Computed values

r2SCAN ΔSCF on r2SCAN+rVV10 geometries gives a surface Ge atom (bonded to 3 Ge, and to O of the adsorbate; 0.6 Å below the adsorbate-free surface's top heavy atom) beside intact adsorbed acetone on pristine p(2×2)-reconstructed Ge(100) with buckled dimers (coverage 0.78 per nm²) (remark: a 3p hole stands in for the 3d one) a Ge 3d5/2 binding energy (referenced to the vacuum level of the adsorbate-free surface, calibrated to one measured line) of 33.90 eV, a Ge 3d5/2 BE shift from the substrate signal of 0.11 eV, an initial-state component of the Ge 3d5/2 binding energy shift with respect to the substrate line of -0.07 eV and a core-hole screening contribution to the Ge 3d5/2 BE shift relative to the substrate signal of 0.18 eV.